DFT results

TeSe2 (space group R-3m), holes | HSE06 + SOC | thermopower at 300 K for a doping level of 1e+18 cm⁻³: 575 uV/K | thermopower at 300 K for a doping level of 1e+19 cm⁻³: 380 uV/K | thermopower at 300 K for a doping level of 1e+20 cm⁻³: 185 uV/K | thermopower at 300 K for a doping level of 1e+21 cm⁻³: 40 uV/K